{"compound": "SrPb2O2Cl2", "space_group": "C2/m", "method": "r2SCAN+rVV10", "lowest zone-center optical phonon frequency (negative if imaginary) [cm-1]": 52.63}
{"compound": "thallium hexafluorophosphate (TlPF6)", "space_group": "R-3", "method": "DFT-PBEsol", "lowest zone-center optical phonon frequency (negative if imaginary) [cm-1]": 30.95, "⟨ε∞⟩": 2.283, "polarization-averaged long-wavelength refractive index": 1.511}
{"compound": "Rh2AgZn3", "space_group": "Cmmm", "method": "DFT-PBEsol", "lowest zone-center optical phonon frequency (negative if imaginary) [cm-1]": 78.81}
{"compound": "KRhS2", "space_group": "R-3m", "method": "DFT-PBEsol", "lowest zone-center optical phonon frequency (negative if imaginary) [cm-1]": 113.6}
{"compound": "Al2Se2Te", "space_group": "Immm", "method": "PET-OMAD-S (machine-learned potential)", "lowest zone-center optical phonon frequency (negative if imaginary) [cm-1]": -29.54}
{"compound": "ScAlWO6", "space_group": "P-31c", "method": "r2SCAN+D3(BJ)", "lowest zone-center optical phonon frequency (negative if imaginary) [cm-1]": 112.2, "⟨ε∞⟩": 4.721, "polarization-averaged long-wavelength refractive index": 2.173, "linear birefringence (e-ray index minus o-ray index)": -0.090}
{"compound": "GeTiO4", "space_group": "Pmc21", "method": "DFT-PBEsol", "lowest zone-center optical phonon frequency (negative if imaginary) [cm-1]": 81.38, "average lattice thermal conductivity at 300 K [W/m-K]": 7.026, "average κL at 300 K (isotopically pure) [W/m-K]": 7.064}
{"compound": "two-layer pseudowollastonite (calcium metasilicate)", "method": "DFT-r2SCAN", "lowest zone-center optical phonon frequency (negative if imaginary) [cm-1]": 77.08, "⟨ε∞⟩": 2.717, "polarization-averaged long-wavelength refractive index": 1.648, "measured": "refractive index 1.611 (pseudowollastonite, at 589 nm)"}
{"compound": "Ge3SeS5", "space_group": "R3", "method": "r2SCAN+D3(BJ)", "lowest zone-center optical phonon frequency (negative if imaginary) [cm-1]": 103.3}
{"compound": "Sc3GeSe2", "space_group": "Immm", "system": "[100] axis strained uniaxially by -3%", "method": "DFT-HSE06", "lowest zone-center optical phonon frequency (negative if imaginary) [cm-1]": 107.9}
{"compound": "TiCu", "space_group": "Pmma", "method": "DFT-PBEsol", "lowest zone-center optical phonon frequency (negative if imaginary) [cm-1]": 103.4}
{"compound": "Ba2CN2BrI", "space_group": "Cm", "method": "DFT-PBEsol", "lowest zone-center optical phonon frequency (negative if imaginary) [cm-1]": 48.11, "⟨ε∞⟩": 3.659, "polarization-averaged long-wavelength refractive index": 1.913}
{"compound": "TiTa2Mo5", "space_group": "I4/mmm", "method": "PET-OMat-S (machine-learned potential)", "lowest zone-center optical phonon frequency (negative if imaginary) [cm-1]": 132.4}
{"compound": "ilmenite-type calcium stannate", "system": "ε_biax = +1% in the (0001) plane", "method": "DFT-r2SCAN", "lowest zone-center optical phonon frequency (negative if imaginary) [cm-1]": 156.7, "⟨ε∞⟩": 3.610, "polarization-averaged long-wavelength refractive index": 1.900, "linear birefringence (e-ray index minus o-ray index)": -0.098}
{"compound": "ordered Cd0.6Mg0.4S0.8Te0.2", "space_group": "R3m", "method": "PET-OMat-S+D3(BJ) (machine-learned potential)", "lowest zone-center optical phonon frequency (negative if imaginary) [cm-1]": 24.30}
{"compound": "Te3SeO8", "space_group": "C2", "method": "DFT-HSE06", "lowest zone-center optical phonon frequency (negative if imaginary) [cm-1]": -36.39}